{"formula": "FePtCu3", "sg": "Cm", "xc": "EAM (force field)", "volume [Å³ per atom]": 12.2}
{"formula": "ZrTiGe", "sg": "I4/mmm", "xc": "PET-OMat-S (machine-learned potential)", "volume [Å³ per atom]": 18.2}
{"formula": "SrCo2O3", "sg": "Cmmm", "xc": "HISS", "volume [Å³ per atom]": 12.9}
{"formula": "Sc2InN3", "sg": "C2/c", "xc": "DFT (r2SCAN)", "volume [Å³ per atom]": 11.8}
{"formula": "LiMgCl2Br", "sg": "P2_1/m", "xc": "SG4", "volume [Å³ per atom]": 22.2}
{"formula": "RbSn2Br5", "sg": "I4/mcm", "xc": "SevenNet-0+D3(BJ) (machine-learned potential)", "volume [Å³ per atom]": 32.2}
{"formula": "Cd2HgC3N6", "sg": "C2/m", "xc": "DFT (r2SCAN)", "volume [Å³ per atom]": 13.6}
{"formula": "Mg5Pd4Ni", "sg": "P4/mmm", "xc": "MACE-MPA-0 (machine-learned potential)", "remark": "doubtful: it relaxed to a cell whose proportions differ from the given one's by over 8%", "volume [Å³ per atom]": 15.7}
{"formula": "ordered Ni2AlSi2.5Ge0.5", "sg": "P1", "xc": "DFT (r2SCAN)", "volume [Å³ per atom]": 13.1}
{"formula": "MnGeS4", "sg": "C2/m", "xc": "rVV10", "volume [Å³ per atom]": 19.0}
{"formula": "Sr2OsRhO6", "sg": "R-3", "xc": "OFR2", "volume [Å³ per atom]": 12.2}
{"formula": "CrRuIrGa", "sg": "F-43m", "xc": "PET-OMat-S (machine-learned potential)", "remark": "not the ground state", "volume [Å³ per atom]": 13.8}